With LAK on r2SCAN geometries, we obtain for an O atom (bonded to 1 In, 1 Ga and 1 Zn; 3.52 Å from the defect) at an O vacancy (charge +2; the missing O was bonded to 2 In, 1 Ga and 1 Zn; nearest metals Ga at 2.2 Å, In at 2.3 Å, In at 2.6 Å, Zn at 3.7 Å and Zn at 3.7 Å) in amorphous InGaZnO4 of low density (5.53 g/cm³) (remark: such values missed their lab check; a learned potential made the glass; includes a lasting rearrangement of the glass) a quadrupole coupling C_Q of ¹⁷O of -4.78 MHz.

With ωB97M-V//ωB97X-D3(BJ), we obtain for the AsH$_2$⁻ + SH channel of dissociative attachment to AsH$_2$(SH) in the gas phase (remark: not checked against measurements) a thermochemical threshold energy at 0 K of 1.35 eV.

Calculations on CH$_3$O(a) → HCHO(a) + H(a) on the Mo(111) facet with r2SCAN+rVV10//rev-vdW-DF2 (remark: the same calculation in rev-vdW-DF2 missed its lab check) yield an activation barrier from the adsorbed reactant of 0.67 eV.

Calculations on the band of the umbrella of CH3 bonded to Si (2 modes per cell) at the reacting site after the step O-H* + SiMe3Cl → O-SiMe2Cl* + CH4 on amorphous SiO$_2$ surface model (OH coverage = 4.1 nm⁻²) (1.5 nm² cell) with r2SCAN+rVV10 (remark: such values missed their lab check in r2SCAN+rVV10; one small patch, and a learned potential made the glass; the product may have lower forms) yield a harmonic wavenumber of the band's lowest mode of 1276 cm-1 and a harmonic wavenumber of the band's highest mode of 1280 cm-1.

Calculations on the Sr$_2$TiO$_4$ member of the Ruddlesden-Popper homologous series ((001) film at -0.5% biaxial strain, space group I4/mmm, the ideal Ruddlesden-Popper cell's axes a ≤ b) with DFT-PBEsol (remark: the same calculation in r2SCAN+rVV10 missed its lab check; r2SCAN+rVV10 missed a lab check of how strain shifts anatase's soft mode) yield a soft-mode frequency along a of 139 cm-1, a soft-mode frequency along b of 139 cm-1, a soft-mode frequency along c of 212 cm-1, a soft-mode share of the ionic permittivity along a of 0.71, a soft-mode share of the ionic permittivity along b of 0.71 and a soft-mode share of the ionic permittivity along c of 0.33.

Calculations on the decomposition SiH$_2$I$_2$* → SiH$_2$I* + I* over MnP-structured RhSi (011), Si termination, axes b < a < c with RPBE//rev-vdW-DF2 (remark: it probably has a faster way to split) yield an energy of the transition state relative to the gas-phase reactant of 0.92 eV.

Calculations on the reaction Si-Si + NH3 → Si-NH2 + H-Si of one molecule with one Si-Si bond in x = 1.5 composition of a-SiOₓ modeled by Si$_{44}$O$_{66}$ (at one 2.34 Å bond picked as typical, with the attacked Si bonded to 2 O and 2 Si, and the leaving Si to 4 Si at angles of 96°, 97° and 104° to the bond) with transition-state theory on r2SCAN+rVV10 (remark: not checked against measurements; the glass is a bond-switching model; other bonds change too; the highest of 2 saddles; no tunnelling or back reaction) yield a log10 of the rate per bond in s⁻¹ (in equilibrium with the gas at 1 bar, 400 °C) of -15.2 and a log10 of the rate per bond in s⁻¹ (in equilibrium with the gas at 1 bar, 900 °C) of -6.7.

Calculations on a surface Al atom (bonded to 6 Ru and 3 Al, and to 2 C and Ru of the adsorbate; 0.1 Å below the adsorbate-free surface's top heavy atom) beside intact adsorbed tricarbonyl(2,3-dimethylbutadiene)ruthenium on bare RuAl(110) (coverage 1.00 per nm²) with RPBE ΔSCF on r2SCAN+rVV10 geometries (remark: its lab check passed, but had no case like this; at best metastable, as a reacted form is lower) yield a core-level Al 2p3/2 binding-energy shift (relative to the substrate's own line) of 0.73 eV.

With RPBE//rev-vdW-DF2, we obtain for the reaction CHNH* → HCN* + H* on Si-terminated tetragonal WSi2(112) (remark: not checked against measurements; the surface itself rearranges) a reaction energy (each species adsorbed separately) of -0.17 eV.

Calculations on the gas-phase dissociative electron attachment e⁻ + MoCl5(NHtBu) → MoCl4(NHtBu) + Cl⁻ with PBE0-D3(BJ)//ωB97X-D3(BJ) (remark: not checked against measurements; the neutral has a lower form) yield a thermochemical threshold energy at 0 K of -2.31 eV.

With DD-r2SCAN, we obtain for As on Si's site next to F on C's site in 4H-SiC in P63mc (in its lowest form at each charge) (remark: not checked against measurements) a transition level above valence band (+1/0) of 2.71 eV, a pressure coefficient of the transition level's height above the valence band (+1/0) of 0 meV/GPa and a pressure coefficient of the transition level's depth below the conduction band (+1/0) of 3 meV/GPa.

With DFT-r2SCAN, we obtain for an In atom (with a share of the trapped electrons; neighbours O at 2.10, 2.10, 2.16, 2.43 and 2.59 Å; nearest metal Ga at 2.60 Å; 2.71 Å from the defect) at interstitial H (charge -1; as a hydroxyl; nearest metals Zn at 2.4 Å, In at 2.7 Å, Ga at 2.7 Å, Zn at 2.7 Å and In at 2.8 Å) in amorphous oxide with a metal composition of In:Ga:Zn = 1:3:2 (remark: such values missed their lab check, which had only other elements; a learned potential made the glass; metals trap two of the electrons, and in HSE06 such forms are almost never as stable as charge +1; includes a lasting rearrangement of the glass) a quadrupole coupling C_Q of ¹¹⁵In of -312 MHz and a field-gradient asymmetry η of 0.57.

With harmonic transition-state theory on RPBE//rev-vdW-DF2, we obtain for the reaction CH2CO* → CH2* + CO* on Pt(111) a log10 of the forward rate constant in s⁻¹ (200 °C) of 3.6, a log10 of the forward rate constant in s⁻¹ (300 °C) of 5.4, a log10 of the forward rate constant in s⁻¹ (400 °C) of 6.6, a log10 of the backward rate constant in s⁻¹ (300 °C, per site at unit coverages) of 1.8 and a log10 of the reaction probability per collision from the gas (300 °C) of -3.1.

Calculations on CH$_3$N(a) → CH$_2$N(a) + H(a) on the Cu(111) facet with optB88-vdW//rev-vdW-DF2 (remark: the same calculation in rev-vdW-DF2 missed its lab check) yield an activation barrier from the adsorbed reactant of 1.16 eV.

With r2SCAN-D4//PBE0-D3(BJ), we obtain for the gas-phase reaction WCl5(SH) → WCl5 + SH (remark: not checked against measurements; spin-orbit coupling is treated only roughly) a bond dissociation enthalpy at 298 K of 161.9 kJ/mol.

Calculations on F$_{\mathrm{P}}$ in zinc blende BP (charge +1, 1 unpaired electron, F relaxed off the site) with DFT-PBEsol (remark: from a small supercell, whose images affect the defect strongly) yield a distance from F to B (the nearest B among the neighbors of F and of its starting site) of 1.47 Å, a stretching force constant between F and B (the nearest B among the neighbors of F and of its starting site) of 12.1 eV/Å², a distance from F to B (the 2nd to 3rd nearest B among the neighbors of F and of its starting site) of 2.44 Å, a stretching force constant between F and B (the 2nd to 3rd nearest B among the neighbors of F and of its starting site) of -0.7 eV/Å², a distance from F to B (the 4th nearest B among the neighbors of F and of its starting site) of 2.47 Å and a stretching force constant between F and B (the 4th nearest B among the neighbors of F and of its starting site) of -0.4 eV/Å².